DFT results

Formula, Space group, Case, Method, Remark, Result
the gas-phase dissociation MoOClBr⁻ → MoOCl⁻ + Br, -, -, ωB97M-V//ωB97X-D3(BJ), not checked against measurements; a ground state's spin is unsure, D(0 K) 4.44 eV
cubic RuAl, "Pm-3m, no. 221", "[010]-oriented step edge on the aluminum-terminated (100) face, unreconstructed, one layer high, from the vicinal (501) surface with terraces 14.9 Å wide, second lowest-energy edge termination in PBEsol at midway chemical potentials, whose least coordinated atom is Al with 8 neighbours, with 0.5 fewer Al atoms per period than the crystal and its terraces would have", RPBE on rescaled PBEsol geometries, such dipoles came out smaller than the few measured ones, electric dipole moment of one repeat length of step (positive for work function change ΔΦ < 0) -0.606 D
gas-phase reaction Al(CH3CH(CH3)O)(CH3)2 + B(OH)(OSiH3)2 → Al(OB(OSiH3)2)(CH3CH(CH3)O)(CH3) + CH4, -, second reactant: a molecular model of boron's hydroxyl; surface modeled: silica, ωB97X-D3(BJ), "the new group bends back onto the metal, which a surface may not allow", reaction entropy change ΔS at 298 K and a pressure of 1 bar -74.7 J/(mol K); zero-point energy correction to the reaction enthalpy 0.7 kJ/mol
WF2Cl2⁻ formation by electron attachment to gas-phase WF3Cl2 with loss of a neutral fluorine atom, -, -, CCSD(T)//ωB97X-D3(BJ), not checked against measurements, 0 K thermochemical limit for the reaction 2.13 eV
Gd-doped polar orthorhombic Hf0.5Zr0.5O2 (Pca2₁) with Gd on 6.25% of cation sites and charge-compensating vacancies on 1.56% of O sites, -, "(111) film at +3% biaxial strain, one quasi-random Hf15Zr15Gd2O63 cell", r2SCAN+rVV10, -, O effective coordination number 3.3; average length of bonds to O 2.151 Å
the gas-phase ligand exchange NbCl5 + SiH2Cl2 → NbHCl4 + SiHCl3, -, -, transition-state theory with Eckart tunneling on CCSD(T)//ωB97X-D3(BJ), "not checked against measurements; its basis overbinds saddles with such heavy atoms, so the barrier is probably too low", log₁₀ of the second-order rate constant (cm³ molecule⁻¹ s⁻¹) in the infinite-pressure limit at 100 °C -24.7; log₁₀ of the second-order rate constant (cm³ molecule⁻¹ s⁻¹) in the infinite-pressure limit at 200 °C -22.6; log₁₀ of the second-order rate constant (cm³ molecule⁻¹ s⁻¹) in the infinite-pressure limit at 300 °C -21.3; log₁₀ of the second-order rate constant (cm³ molecule⁻¹ s⁻¹) in the infinite-pressure limit at 400 °C -20.3
the reaction CpH* → (Cp)* + H* on Ir(211), -, -, RPBE//rev-vdW-DF2, -, "forward activation barrier from the adsorbed reactant 0.89 eV; transition-state level on the energy profile, with the gas-phase reactant as zero -1.21 eV"
cubic La4Rh3, "I-43d, no. 220", r2SCAN structure, PBEsol + Boltzmann transport with a constant mean free path, not checked against measurements, "Δρ⊥/ρ0 (orbital, averaged over three axes, Bλ = 100 T·nm) 2.7 %; Δρ⊥/ρ0 (orbital, averaged over three axes, Bλ = 1000 T·nm) 62 %; orbital Δρ∥/ρ0 averaged over three axes at Bℓ = 100 T·nm 1.5 %; orbital Δρ∥/ρ0 averaged over three axes at Bℓ = 1000 T·nm 15 %"